Cs2SF2Br4 (I4/mmm) / r2SCAN / formation energy per atom -1.5 eV per atom
tetragonal Fe4Co2PdNi (P4mm), at 4 GPa / LDA / electronic density of states near the Fermi level (within about 0.2 eV) 1.000 states/eV per atom / spin polarization near the Fermi level -66.07 % / largest atomic spin magnetic moment 2.737 Bohr magnetons
ZnZrO3 (I4/mcm) / MACE-MPA-0 (machine-learned potential) / formation energy per atom -2.3 eV per atom
rhombohedral TiSHCl (R3m) / rev-vdW-DF2 / bulk modulus 51 GPa
monoclinic Cd4Zn6TeS3Se6 (Pm) / HSE06 / calculated minimum vertical band gap 1.828 eV
IrRuNi4Al6 (I4mm) / HSE06 / mean atomic volume 12 A^3/atom
Y2Zr2Rh3 (R-3m), -0.5% biaxial strain in the (0001) plane / PET-OMat-S (machine-learned potential) / E_strain 0.477 meV atom⁻¹ / avg. in-plane stress (+ = tension) -0.712 GPa
tetragonal Pb2RuTaO6 (P4/mmm), -1% biaxial strain in the (110) plane / OFR2 / electronic density of states near the Fermi level (within about 0.2 eV) 0.258 states/eV per atom / spin polarization near the Fermi level -67.10 % / largest atomic spin magnetic moment 0.748 Bohr magnetons
tetragonal YMn2Co2 (I4/mmm), on the lattice of YTi2Co2 / PBEsol / electronic density of states near the Fermi level (within about 0.2 eV) 1.511 states/eV per atom / spin polarization near the Fermi level 33.88 % / largest atomic spin magnetic moment 2.783 Bohr magnetons
B20 CoSi, +3% biaxial strain in the (110) plane / N12 / calculated band gap 0.0 eV
orthorhombic Ti2Sb2TeSe (Imm2) / r2SCAN / lattice parameter along the a axis 3.701 Å / unit cell dimension b 5.658 Å / c 12.80 Å / volumetric mass density 6.762 g/cm3 / average nearest-neighbour interatomic distance 2.737 Å / shortest Te nearest-neighbour distance 2.770 Å
trigonal Co4In3Ni3 (P3m1) / PET-OMat-S (machine-learned potential) / mean atomic volume 15 A^3/atom